* tetragonal Ga₂InP₂As (space group I4̄m2): DFT-PBE calculated maximum gap around the Fermi energy 0.521 eV, calculated HOMO-LUMO gap 0.521 eV
* trigonal ScGe₂SbTe₅ (space group P3m1), neutral Sb-on-Sc antisite defect, 36-atom simulation cell, with respect to the elemental phases: rev-vdW-DF2 formation enthalpy 2.73 eV